First-principles data

boron migrating in charge state +1 along Si⁰-Si²⁺-O (entry 21, with 2.37 Å Si-Si bond and 134° Si-O-Si angle) at the model E interface between (110) silicon and SiO2; HSE06 (CP2K, on a learned potential's structure, auxiliary basis: admm-tzp); defect formation energy E_form (atom referenced to its energy in c-Si, reference host in the same charge state): 0.98 eV
Ga migration in the +1 charge state along the O-Si⁴⁺-O path at the Si(110)/SiO2 interface (model E, around site 12, Si-O-Si angles 134° and 132°); HSE06 hybrid DFT; defect formation energy E_form (atom referenced to its energy in c-Si, reference host in the same charge state): 1.66 eV